Simulation summary

Q: What does DFT-r2SCAN give for sodium titanium aluminum nitride (NaTi7Al4N4) (Pm) (close pair)?
A: The minimum distance between the two sodium atoms is 2.990 Å.